First-principles data

crystal  case  method  remark  result
Si-Si bond breaking by HF in the presence of H3O⁺ in water for silicon modeled as a SiH2F-SiH3 cluster  associative mechanism, 3 additional explicit waters, preformed etchant complex at 1 mol/L  ωB97M-V/C-PCM//B3LYP-D4  this method missed its lab check; the change with temperature is unreliable  log10 of the Eyring rate constant per bond (s⁻¹) at 80 °C and 1 M preassociated etchant -10.2
hydrolysis of the Si-Si bond in Si(SiH3)(OH)2-SiH3 (a cluster model of silicon) in aqueous solution  6 additional explicit water molecules, pure water, associative mechanism  ωB97M-V/C-PCM//B3LYP-D4  this method missed its lab check; the change with temperature is unreliable  log10 of the reaction rate per bond in 1/s from the Eyring equation for pure water at 80 °C -1.6; log10 of the reaction rate per bond in 1/s from the Eyring equation for pure water at 160 °C -0.8
Si-F cleavage by OH⁻(aq) in Si(OH)3-F  1 M etchant, 2 more waters treated explicitly, associative channel  PBE0-D3(BJ)/SMD//B3LYP-D4  this method missed its lab check; the change with temperature is unreliable  lg(k/s⁻¹) per bond from Eyring theory at 80 °C and c(etchant) = 1 mol/L 5.0
aqueous cleavage of the Si-O bond of Si(CH3)(OH)2-OSiH3 (a cluster model of a low-k organosilicate) by H2O2 (keeping its O-O bond)  1 M etchant, 3 more waters treated explicitly, associative channel  ωB97M-V/C-PCM//B3LYP-D4  this method missed its lab check; the change with temperature is unreliable  lg(k/s⁻¹) per bond from Eyring theory at 80 °C and c(etchant) = 1 mol/L -3.9
the aqueous cleavage of the Sc-O bond of Sc(OH)F(H2O)-OSc(OH)2(H2O) (a cluster model of Sc2O3) by HF  3 further explicit waters, etchant at 1 mol/L, a path on which the metal first binds the new group  r2SCAN-D4/SMD//B3LYP-D4  this method missed its lab check; the change with temperature is unreliable; the metal has fewer neighbors than in many solids, so may react far more easily than its film; the metal may hold too few waters; ωB97M-V's barriers on metals are below measured ones; forms with a further bridge, which can be much lower, were left out  lg(k/s⁻¹) per bond from Eyring theory at 80 °C and c(etchant) = 1 mol/L 6.5
Ga–N bond cleavage in GaCl2(H2O)-NHGa(OH)2(H2O) (a cluster model of GaN) by H3PO4 in aqueous solution  with 3 extra explicit water molecules and 1 M etchant, route where the new group first attaches to the metal  ωB97M-V/C-PCM//B3LYP-D4  this method missed its lab check; the change with temperature is unreliable; the metal has fewer neighbors than in many solids, so may react far more easily than its film; the metal may hold too few waters; ωB97M-V's barriers on metals are below measured ones; forms with a further bridge, which can be much lower, were left out  lg(k/s⁻¹) per bond from Eyring theory at 80 °C and c(etchant) = 1 mol/L 5.5; lg(k/s⁻¹) per bond from Eyring theory at 160 °C and c(etchant) = 1 mol/L 5.0
oxidation of the Si-Si linkage in Si(SiH3)(OH)2-SiH3 (a molecular model of silicon) in aqueous media with HOCl as the oxidant  one-step oxidation, [etchant] = 1 M, 3 extra explicit H2O  DLPNO-CCSD(T)/CBS//B3LYP-D4 plus ωB97M-V/SMD solvation  this method missed its lab check; the change with temperature is unreliable; only the oxidant's O transfer was searched, and its Cl transfer may be much faster  lg(k/s⁻¹) per bond from Eyring theory at 80 °C and c(etchant) = 1 mol/L -1.3
NH4⁺-assisted cleavage by F⁻ of the Si–Ge bond in a Si(GeH3)3-GeH3 cluster representing SiGe in water  associative mechanism, 3 additional explicit waters, preformed etchant complex at 1 mol/L  r2SCAN-D4/SMD//B3LYP-D4  this method missed its lab check; the change with temperature is unreliable; ωB97M-V's barriers for Ge and SiGe are far above those from measured etch rates  log10 of the Eyring rate constant per bond (s⁻¹) at 80 °C and 1 M preassociated etchant -5.7
F⁻-induced Si–Ge bond scission in the SiGe model cluster Si(OH)3-Ge(SiH3)3 in water  1 M etchant, 3 more waters treated explicitly, associative channel  PBE0-D3(BJ)/SMD//B3LYP-D4  this method missed its lab check; the change with temperature is unreliable; ωB97M-V's barriers for Ge and SiGe are far above those from measured etch rates  lg(k/s⁻¹) per bond from Eyring theory at 80 °C and c(etchant) = 1 mol/L 4.7
the aqueous oxidation of the Ge-Si bond of GeH2(OH)-SiH3 (a cluster model of SiGe) by H2O2 with HF  3 further explicit waters, etchant at 1 mol/L, its parts already together, multistep oxidation  PBE0-D3(BJ)/SMD//B3LYP-D4  this method missed its lab check; the change with temperature is unreliable; ωB97M-V's barriers for Ge and SiGe are far above those from measured etch rates  log10 of the Eyring rate constant per bond (s⁻¹) at 80 °C and 1 M preassociated etchant -0.2
Ge wet-etch step modeled by Ge-Ge cleavage of the GeH2(GeH3)-GeH3 cluster with HF in water  no added explicit water, 1 mol L⁻¹ etchant, direct reaction path bypassing any adduct  r2SCAN-D4/SMD//B3LYP-D4  this method missed its lab check; the change with temperature is unreliable; ωB97M-V's barriers for Ge and SiGe are far above those from measured etch rates  lg(k/s⁻¹) per bond from Eyring theory at 80 °C and c(etchant) = 1 mol/L -15.0
F⁻-induced Si–O bond scission in the SiO2 model cluster Si(OSiH3)2F-OSiH3 in water  1 M etchant, 3 more waters treated explicitly, associative channel  DLPNO-CCSD(T)/CBS//B3LYP-D4 plus ωB97M-V/SMD solvation  this method missed its lab check; the change with temperature is unreliable; rough, as its top isn't a saddle  lg(k/s⁻¹) per bond from Eyring theory at 80 °C and c(etchant) = 1 mol/L -0.6